compound & case & theory & remark & result \\
\hline
I41md NbAs(101) on P-62m SrP(10-10) & - & r2SCAN+rVV10 with HSE06 band edges & this method failed a lab check: a barrier's change between two metals on one substrate & n-type Schottky barrier 0.20 eV; p-type Schottky barrier 0.94 eV \\
titanium digermanide contact on aluminum antimonide (001) & - & r2SCAN with HSE06 band edges & this method failed a lab check: a barrier's change between two contacts on one III–V crystal; this method failed a lab check: a barrier's change between two nitrides or other such compounds on Si or Ge & n-type Schottky barrier 0.80 eV; p-type Schottky barrier 0.77 eV \\
perovskite yttrium scandate (001) grown on orthorhombic antimony selenide (100) & - & r2SCAN+rVV10 with HSE06 band edges & - & VBO (YScO3 − Sb2Se3) -1.62 eV; CBO (YScO3 − Sb2Se3) 3.34 eV \\
hexagonal tungsten diboride (10-12) deposited on β-Ba2TiO4(001) & - & r2SCAN+rVV10 & - & minimum interfacial distance 1.99 Å; interface dipole 2.47 eV \\
hexagonal tungsten mononitride (10-10) deposited on orthorhombic platinum digermanide (101) & - & r2SCAN+rVV10 & - & work of interfacial separation 1.21 J m⁻²; minimum interfacial distance 2.02 Å; contact potential 0.54 eV \\
tetragonal InGaP2(112) [zincblende (110)] with a hexagonal lanthanum(0001) overlayer & - & r2SCAN+rVV10 with HSE06 band edges & this method failed a lab check: a barrier's change between two metals on one substrate & n-type Schottky barrier 0.66 eV; p-type Schottky barrier 1.12 eV \\
Al(001)/Ge(001) interface with C on the Ge site & 1.55×10¹⁴ per cm² & HSE06 & another sort of site lies lower; an idealized interface; the same calculation in r2SCAN failed its lab check & n-type Schottky barrier Φ_Bn 0.58 eV; Schottky barrier height for holes 0.17 eV \\
interface of sodium tantalate with yttrium scandate grown on SrTiO3(001) & - & a dielectric-dependent hybrid + spin-orbit coupling & - & VBO (NaTaO3 − YScO3) -0.290 eV; calculated energy gap of NaTaO3 4.452 eV; calculated energy gap of YScO3 6.835 eV \\
interface of Al0.9375Ga0.0625As0.25P0.75 with Ga0.4375Al0.5625P grown on GaP(001) & - & HSE06 + spin-orbit coupling & - & CBO (Ga0.4375Al0.5625P − Al0.9375Ga0.0625As0.25P0.75) 0.230 eV; VBO (Al0.9375Ga0.0625As0.25P0.75 − Ga0.4375Al0.5625P) 0.003 eV; calculated energy gap of Al0.9375Ga0.0625As0.25P0.75 1.978 eV; calculated energy gap of Ga0.4375Al0.5625P 2.211 eV \\
cubic YPt3(111) deposited on rhombohedral PdCoO2(0001) & - & r2SCAN+rVV10 & - & work of interfacial separation 4.40 J m⁻²; minimum interfacial distance 2.77 Å; contact potential -0.22 eV \\
monolayer W0.25Mo0.75Te2 stacked on monolayer molybdenum disulfide & - & r2SCAN+rVV10 & - & interlayer binding energy 17.56 meV/Å^2; interlayer distance 3.636 Å; interface dipole -0.101 eV \\
Ta(110) on S-ended Ti2SC(0001) (211 MAX structure) & - & r2SCAN+rVV10 & - & work of separation (WoS) 3.49 J m⁻²; interfacial work of adhesion (bounded above by 2γ of the metal) 3.49 J m⁻²; θ_c 77 degrees; interfacial distance 1.95 Å \\